DFT results

SevenNet-l3i5 (machine-learned potential) gives Sr₄SiGe₃ (Cm) a G_H of 21.49 GPa, a VRH-averaged elastic modulus E of 53.62 GPa, a ν (Hill average) of 0.248, a longitudinal sound velocity v_l (polycrystalline) of 3.879 km/s, an isotropic aggregate V_S of 2.247 km/s and a Debye temperature from elastic constants of 241.4 K.

PET-MAD-S 1.6+D3(BJ) (machine-learned potential) predicts that Cd₃Be₂SSe₄ (Imm2) has a G_H of 25.49 GPa, a VRH-averaged elastic modulus E of 66.91 GPa, a ν (Hill average) of 0.313, a longitudinal sound velocity v_l (polycrystalline) of 4.244 km/s, an isotropic aggregate V_S of 2.216 km/s and a Debye temperature from elastic constants of 261.4 K.

SevenNet-l3i5 (machine-learned potential) gives RuAs₄ (C222₁) a G_H of 33.82 GPa, a VRH-averaged elastic modulus E of 92.49 GPa, a ν (Hill average) of 0.368, a longitudinal sound velocity v_l (polycrystalline) of 4.849 km/s, an isotropic aggregate V_S of 2.219 km/s and a Debye temperature from elastic constants of 277.2 K.

PET-OMat-S (machine-learned potential) gives Zn₃Ga₂NiLu₃ (P-62m) a G_H of 45.41 GPa, a VRH-averaged elastic modulus E of 114.6 GPa, a c11 of 130.4 GPa, a c12 of 44.36 GPa, a c13 of 64.03 GPa and a c33 of 117.8 GPa.

PET-OMat-S (machine-learned potential) gives Ge₄SSe₃ (Cmmm) a G_H of 33.13 GPa, a VRH-averaged elastic modulus E of 82.48 GPa, a ν (Hill average) of 0.245, a longitudinal sound velocity v_l (polycrystalline) of 4.319 km/s, an isotropic aggregate V_S of 2.510 km/s and a Debye temperature from elastic constants of 295.5 K.

EAM (force field) predicts that Mo₅Al₃ (Imm2) (remark: doubtful: it relaxed to a cell whose proportions differ from the given one's by over 8%) has a G_H of 60.30 GPa, a VRH-averaged elastic modulus E of 160.0 GPa, a ν (Hill average) of 0.327, a longitudinal sound velocity v_l (polycrystalline) of 5.729 km/s, an isotropic aggregate V_S of 2.905 km/s and a Debye temperature from elastic constants of 382.4 K.

N12 gives rock-salt BeO a G_H of 189.8 GPa, a VRH-averaged elastic modulus E of 456.5 GPa, a c11 of 368.6 GPa, a c12 of 199.2 GPa and a c44 of 323.0 GPa. In experiments on BeO (P63mc), the shear modulus is 145 GPa (ceramic, sample density 2.84 g/cm3, not fully dense) and the Young's modulus is 345 GPa.

SevenNet-0 (machine-learned potential) predicts that Zn₂GeSiP₄ (I-4) has a G_H of 22.84 GPa, a VRH-averaged elastic modulus E of 61.84 GPa, a c11 of 91.25 GPa, a c12 of 61.28 GPa, a c13 of 59.33 GPa and a c33 of 92.48 GPa.

r²SCAN gives VPO₅ (P4/nmm) (initial symmetry P4/n) a G_H of 45.11 GPa, a VRH-averaged elastic modulus E of 111.1 GPa, a c11 of 300.8 GPa, a c12 of 92.10 GPa and a c13 of 25.92 GPa.

PET-OMat-S (machine-learned potential) gives BiIn₂LuTe₄ (P2/m) (lattice parameters set to LaIn₂BiTe₄ values) a G_H of 15.11 GPa, a VRH-averaged elastic modulus E of 36.66 GPa, a ν (Hill average) of 0.213, a longitudinal sound velocity v_l (polycrystalline) of 2.546 km/s, an isotropic aggregate V_S of 1.538 km/s and a Debye temperature from elastic constants of 152.6 K.

SevenNet-0 (machine-learned potential) predicts that PbBiAsS5 (P-1) has a G_H of 8.00 GPa, a VRH-averaged elastic modulus E of 20.03 GPa, a ν (Hill average) of 0.252, a longitudinal sound velocity v_l (polycrystalline) of 2.200 km/s, an isotropic aggregate V_S of 1.266 km/s and a Debye temperature from elastic constants of 139.4 K.

PET-OMat-S (machine-learned potential) gives Sc₅As₄S (I4/mmm) a G_H of 53.25 GPa, a VRH-averaged elastic modulus E of 132.6 GPa, a c11 of 152.3 GPa, a c12 of 75.54 GPa, a c13 of 30.90 GPa and a c33 of 199.4 GPa.

PET-MAD-S 1.6 (machine-learned potential) gives Pd₅Ir₃ (C2/c) a G_H of 73.84 GPa, a VRH-averaged elastic modulus E of 198.8 GPa, an energy relative to the P4/mmm phase of -13.72 meV/atom, a ν (Hill average) of 0.346, a longitudinal sound velocity v_l (polycrystalline) of 4.462 km/s and an isotropic aggregate V_S of 2.164 km/s.

SevenNet-0 (machine-learned potential) predicts that Mo3Ni2AgAl15 (Cm) has a G_H of 18.04 GPa, a VRH-averaged elastic modulus E of 51.34 GPa, a ν (Hill average) of 0.423, a longitudinal sound velocity v_l (polycrystalline) of 5.350 km/s, an isotropic aggregate V_S of 1.957 km/s and a Debye temperature from elastic constants of 265.9 K.

LDA gives RbCs₃Se₂ (P-4m2) a G_H of 3.96 GPa, a VRH-averaged elastic modulus E of 11.06 GPa, a c11 of 23.69 GPa, a c12 of 16.79 GPa and a c13 of 12.60 GPa.

MACE-MPA-0 (machine-learned potential) gives Y8AlSb3Te4 (R-3m) a G_H of 30.98 GPa, a VRH-averaged elastic modulus E of 78.17 GPa, a c11 of 93.02 GPa, a c12 of 29.05 GPa, a c13 of 41.71 GPa and a c33 of 81.16 GPa.

LDA gives rock-salt GeS (under 2 GPa pressure) a G_H of 60.32 GPa, a VRH-averaged elastic modulus E of 146.5 GPa, a c11 of 237.4 GPa and a c44 of 38.24 GPa.

MACE-MPA-0 (machine-learned potential) predicts that UZr2O6 (C2/m) has a G_H of 46.90 GPa, a VRH-averaged elastic modulus E of 124.9 GPa, a ν (Hill average) of 0.331, a longitudinal sound velocity v_l (polycrystalline) of 5.354 km/s, an isotropic aggregate V_S of 2.689 km/s and a Debye temperature from elastic constants of 366.6 K.

PET-MAD-S 1.6+D3(BJ) (machine-learned potential) predicts that GaIn₃Se₄ (R3m) has a G_H of 16.90 GPa, a VRH-averaged elastic modulus E of 42.80 GPa, a c11 of 74.99 GPa, a c12 of 23.42 GPa, a c13 of 12.02 GPa and a c33 of 43.20 GPa.

GFN1-xTB (tight binding) gives CdNb₈ (I4/mmm) a G_H of 32.03 GPa, a VRH-averaged elastic modulus E of 85.17 GPa, a c11 of 106.5 GPa, a c12 of 70.72 GPa, a c13 of 69.11 GPa and a c33 of 118.8 GPa.

PET-OMat-S (machine-learned potential) predicts that In2BiSe (Fd-3m) has a G_H of 8.56 GPa, a VRH-averaged elastic modulus E of 24.07 GPa, a maximum zone-centre phonon frequency ω_max of the modelled cell of 108.2 1/cm, a configurational energy (C2/m ordering taken as zero) of 39.93 meV/atom, a ν (Hill average) of 0.405 and a longitudinal sound velocity v_l (polycrystalline) of 2.687 km/s.

EAM (force field) gives MoWTa₆ (I4/mmm) a G_H of 78.38 GPa, a VRH-averaged elastic modulus E of 209.0 GPa, a c11 of 324.3 GPa, a c12 of 130.0 GPa, a c13 of 170.6 GPa and a c33 of 287.2 GPa.

PET-OMat-S (machine-learned potential) predicts that Sr2Mg2ZnIn3Si4 (Cm) has a G_H of 18.06 GPa, a VRH-averaged elastic modulus E of 47.92 GPa, a ν (Hill average) of 0.327, a longitudinal sound velocity v_l (polycrystalline) of 3.944 km/s, an isotropic aggregate V_S of 2.002 km/s and a Debye temperature from elastic constants of 235.2 K.

Stillinger-Weber (force field) gives Hg4ZnSeTe4 (R3m) a G_H of 16.14 GPa, a VRH-averaged elastic modulus E of 43.40 GPa, a c11 of 72.23 GPa, a c12 of 36.51 GPa, a c13 of 32.65 GPa and a c33 of 69.78 GPa.